Simulation summary

When a (11-24) ruthenium grain boundary in its second structural form is calculated with LDA (CP2K, unrelaxed, minimal basis), the specific resistance is 0.5354 fΩ m².